[a mean-field microkinetic model on r2SCAN+rVV10//rev-vdW-DF2 (worse than guessing on published processes)] thermal ALD of Pt on Pt(111) using Pt(acac)2 and H2O2, doses: 10 Pa for 2 s then 100 Pa for 10 s, with 5 s purges, acac: acetylacetonate (remark: this model missed its lab check; the model has no sink for the precursor's carbon, so any that stays limits growth; saturation is unsure, as dense layers rebuild the surface; self-limited growth, with solid C favoured; the cycles swing, perhaps falsely, and their mean is taken): net Pt growth per cycle (100 °C) = 0.56 atoms/nm²
[LAK ΔSCF on r2SCAN geometries] amorphous In2O3, nearest metal to an H on metal at an O vacancy holding one H (charge +1) (remark: not checked against measurements; a learned potential made the glass; without the cell's charged background, about 0.2 eV higher per unit of positive charge; some sites include a lasting rearrangement of the glass): core-level In 3d binding-energy shift (relative to its element's mean in the defect-free film, mean over 21 sites where that is In) = 0.21 eV, core-level In 3d binding-energy shift (relative to its element's mean in the defect-free film, lowest of 21 sites where that is In) = -0.16 eV, core-level In 3d binding-energy shift (relative to its element's mean in the defect-free film, highest of 21 sites where that is In) = 0.64 eV, core-level In 3d binding-energy shift (relative to its element's mean in the defect-free film, mean over the 8 sites where it's bonded to 4 O and 1 H) = 0.29 eV, core-level In 3d binding-energy shift (relative to its element's mean in the defect-free film, mean over the 13 sites where it's bonded to 5 O and 1 H) = 0.16 eV
[r2SCAN on HSE06 geometries] baddeleyite (zirconium oxide), vacancy–Nb defect pair (V_O–Nb_Zr), charge -1, spin 1, on the O site with 4 Zr at a mean 2.21 Å, about C1 symmetry, nucleus: Zr with 6 O at 2.08 to 2.20 Å, 3.31 Å from the atom with the most spin (remark: hardly checked against measurements for such a metal; the isotropic part is numerically unsure by about 3 MHz; the isotropic part lacks core polarization; in a test radical the isotropic part was over 25% off the all-electron value): isotropic ⁹¹Zr hyperfine coupling a = 9.46 MHz
[HSE06 on r2SCAN geometries] a-In–Ga–Zn–O with cation ratio In:Ga:Zn = 2:3:1, O atom (bonded to 2 In and 1 Ga at 1.93 to 2.12 Å), defect-free, melt-quenched sample 6 (remark: such values missed their lab check; a learned potential made the glass): quadrupole coupling C_Q of ¹⁷O = 3.40 MHz
[PBEsol on rescaled r2SCAN geometries] iridium (Fm-3m, #225), H-N interstitial pair, supercell of 108 sites, d(H–N) = 2.08 Å, 2 host neighbors in common, CN(H–Ir) = 4, CN(N–Ir) = 4 (remark: not checked against measurements): binding energy (positive if they attract) = -0.378 eV
[r2SCAN+rVV10] Ti(NMe2)4 adsorbed on bare Si0.5Ge0.5(100), with buckled dimers (p(2×2)), intact molecule, surface coverage 0.82 nm^-2 (remark: partly dissociated, with a bond stretched by over 18%; one random arrangement of the alloy): net Bader charge on the adsorbate = -0.45 e, vacuum level shift on adsorption = -1.53 eV
[HISS] an As vacancy near the interface of Al2O3 on cation-terminated In0.5Ga0.5As(001), 2.0 Å into the In0.5Ga0.5As from interface 1, the upper cation-terminated (001) face of In0.5Ga0.5As against Al2O3, at a site bonded to 2 Ga + 2 In (remark: one site in one model; includes a wider rearrangement of the stack; not converged with the cell's size; the same calculation in HSE06 missed its lab check): effective correlation energy U (charge -2) = -0.73 eV
[HSE06 ΔSCF on r2SCAN geometries] amorphous In-Ga-Zn oxide (In:Ga:Zn = 3:1:1), Ga atom (with a share of the trapped electrons; neighbours O at 1.90, 1.91, 2.09 and 2.21 Å; nearest metal In at 2.65 Å; 1.59 Å from the defect) at an O vacancy (charge 0; the missing O was bonded to 1 In and 2 Ga; nearest metals In at 1.5 Å, Ga at 1.6 Å, Ga at 2.4 Å, Zn at 2.7 Å and In at 3.4 Å) (remark: not checked against measurements; a learned potential made the glass): core-level Ga 2p binding-energy shift (relative to its element's mean in the defect-free film) = 0.15 eV
[r²SCAN] beta-Ga2O3 (C2/m), K on Ga's site, on the Ga site with 4 O neighbours at a mean 1.84 Å, net spin 4 μB at charge +2 and 3 μB at charge +1, in a metastable form at charge +1 (remark: the same atoms are lower as another defect; the spin is unsure; one charge would lose its carrier to a band): mass-weighted displacement ΔQ between the charge states (+2/+1) = 2.45 amu^½ Å, largest displacement of an atom between the charge states (+2/+1) = 0.17 Å
[r²SCAN] S-doped AlP (F-43m, 6.25% of P sites substituted, 1.5×10²¹ cm⁻³), periodic dopants in the neutral charge state, lattice vectors of the r2SCAN-relaxed undoped host, spin-orbit effects omitted (remark: not checked against measurements): number of free electrons per dopant = 1
[RPBE on r2SCAN geometries] IrSi (Pnma), W migration by the vacancy mechanism, on Ir's site, paired with a vacancy of Ir, axes b < a < c, rich limits set by the pure elements or spontaneous vacancies, ignoring other compounds (remark: the same calculation in r2SCAN missed its lab check; a lower path may be missing; diffusion in real samples may be far faster): activation energy of diffusion with equilibrium vacancies (Ir-rich) = 4.54 eV, activation energy of diffusion with equilibrium vacancies (Si-rich) = 3.22 eV
[transition-state theory on PBEsol with r2SCAN+rVV10's prefactor] isolated Rh adatom at the A-type step (square microfacet) of Os(0001) (remark: the same calculation in r2SCAN+rVV10 missed its lab check on barriers): rate per path of hopping on the terrace (25 °C) = 250 s⁻¹, rate per path of hopping on the terrace (100 °C) = 28000 s⁻¹, rate per path of hopping on the terrace (250 °C) = 6.1e+06 s⁻¹, rate per path of hopping on the terrace (400 °C) = 1.2e+08 s⁻¹
[DD-r2SCAN] zinc-blende GaAs (F-43m), O on As's site next to a vacancy of Ga, net spin 2 μB at charge 0 and 1 μB at charge -1 (remark: the carrier changes its orbital on the way; from an extrapolated curve; such barriers missed their lab check, and real ones can be far lower): classical capture barrier from the configuration-coordinate curves (electron capture at charge 0) = 0.72 eV, Marcus capture barrier (electron capture at charge 0) = 1.09 eV, classical capture barrier from the configuration-coordinate curves (hole capture at charge -1) = 0.01 eV, Marcus capture barrier (hole capture at charge -1) = 0.00 eV
[PBE0-D3(BJ)/SMD//B3LYP-D4 with no outer waters] the aqueous conversion of [TaO(C2H4NO2)(OH)4]²⁻ (distorted octahedral, singlet, ligand bound by 1 amine N) to [TaO(C2H4NO2)(OH)4]²⁻ (octahedral, singlet, ligand bound by 1 carboxyl O), ligand, in any protonation state: glycinate (remark: not checked against measurements): standard Gibbs energy change at 25 °C = -3.8 kJ/mol
[r²SCAN] gold (Fm-3m, #225), Mn_Au at the (111) CTB: magnetic moment of Mn (on the site nearest the fault plane) = 4.35 μB, magnetic moment of Mn (far from the fault) = 4.33 μB
[GGA-PBEsol] 2H-tungsten diselenide, H–O defect pair (H_i–O_Se), 2H phase, experimental lattice constants, charge state +1, C_3v symmetry: bond length O-H (at the defect) = 0.985 Å